Simulation summary

* NH2 adsorbed on bare Cu(110), coverage 0.93 per nm², intact: vdW-DF2 d_min(N_ads-Cu_surf) 2.00 angstrom